With HSE06, we obtain for the (110) surface of Ta5W4Cu in P4/mmm (6.8 Å film) a computed band gap of 0.00 eV. Calculations on the (100) surface of WPtAu in P4/nmm (9.7 Å film) with HSE06 yield a computed band gap of 0.00 eV.